formula & symmetry & system & method & remark & result \\
\hline
Cu2HgSiS3Se & Cm, No. 8 & (010) surface plane, d_slab = 11.6 Å & MS0 & - & ionization potential 5.6 eV \\
HgGa4As4Se & R3m, No. 160 & Br substituting for Se, site fraction 1/4 & PET-OMat-S (machine-learned potential) & - & substitution energy -0.3 eV \\
MnPdGa2 & P4/mmm, No. 123 & (110) surface plane, d_slab = 3.9 Å & DFT-LDA & - & magnetic moment 0.8 μB/atom \\
Sn5PbSiO8 & P1 & close pair & r²SCAN & doubtful: the cells may differ in a second way, such as a distortion that only some of them made, so their differences needn't come from the stated change & interaction energy of the pair (negative for attraction) -0.340 eV \\
Sr2ZnO3 & C2/c, No. 15 & Al substituting for Zn, site fraction 1/4 & AM05 & doubtful: it includes the strain energy of another functional's geometry & substitution energy -1.8 eV \\
Co2PtTe4 & Fd-3m, No. 227 & neutral vacant Pt site, 28-atom supercell, elemental reference states & r²SCAN & - & formation energy 0.6 eV \\
YRh2B2C & I4/mmm, No. 139 & (100) surface plane, d_slab = 7.5 Å & HSEsol & doubtful: it includes the strain energy of another functional's geometry & surface energy 2.2 J/m2 \\
TiSn2TaS8 & P2/m, No. 10 & - & r2SCAN+D3(BJ) & - & formation energy -1.0 eV/atom \\
CsMg2Cd2As3 & Pmmm, No. 47 & Hg substituting for Cd, site fraction 1/8 & r²SCAN & - & lattice constant a 4.466 Å; lattice constant b 4.512 Å; lattice constant c 10.94 Å; mean distance from the doped site to its 4 nearest neighbours 2.844 Å; change in volume per atom 0.166 % \\
Mg3HgSe4 & P-43m, No. 215 & As substituting for Se, site fraction 1/16 & r²SCAN & - & substitution energy 2.8 eV \\
SrPb2Se3 & Immm, No. 71 & - & RS-DDH & - & computed band gap 1.7 eV \\
Hf4AlP & P4/mcc, No. 124 & (101) surface plane, d_slab = 4.1 Å & HSE & - & density of states within about 0.2 eV of the Fermi level 0.573 states/eV per atom \\